First-principles data

According to DFT-r2SCAN, Hg1 In3 (#166) has a magnetic moment of 0.0 Bohr magnetons per atom. At the optB86b-vdW level, LiO2 (C2/m) shows a magnetic moment of 0.0 Bohr magnetons per atom. At the DFT-r2SCAN level, C11b MoSi<sub>2</sub> shows a magnetic moment of 0.0 Bohr magnetons per atom. According to HSE06+D3, Br2 C2 Th1 Y2 (#166) has a magnetic moment of 0.0 Bohr magnetons per atom. At the DFT-r2SCAN level, Ca1 Mg2 O6 Te1 (#146) shows a magnetic moment of 0.0 Bohr magnetons per atom. At the DFT-r2SCAN level, Cs1 Ga1 H4 (#216) shows a magnetic moment of 0.0 Bohr magnetons per atom. At the r2SCAN+rVV10 level, Ag2 Br6 Pd1 (#148) shows a magnetic moment of 0.0 Bohr magnetons per atom. According to r2SCAN+rVV10, Na3VO3Se (R3c) has a magnetic moment of 0.0 Bohr magnetons per atom. At the r2SCAN+rVV10 level, Be1 C1 O3 (#1) shows a magnetic moment of 0.0 Bohr magnetons per atom. According to DFT-r2SCAN, Ca3 Ge5 Mg1 O14 (#150) has a magnetic moment of 0.0 Bohr magnetons per atom. At the optB88-vdW level, In2 Pb2 Te3 (#166) shows a magnetic moment of 0.0 Bohr magnetons per atom. According to DFT-r2SCAN, F3 Hg1 Rb1 (#167) has a magnetic moment of 0.0 Bohr magnetons per atom. At the DFT-HSE06 level, B1 K1 O2 (#166) shows a magnetic moment of 0.0 Bohr magnetons per atom. According to r2SCAN+rVV10, Bi(BF4)F2 (P-1) has a magnetic moment of 0.0 Bohr magnetons per atom. At the r2SCAN+rVV10 level, Br4 O3 W2 (#12) shows a magnetic moment of 0.0 Bohr magnetons per atom. At the r2SCAN+rVV10 level, Y6PdBr10 (P-1) shows a magnetic moment of 0.0 Bohr magnetons per atom.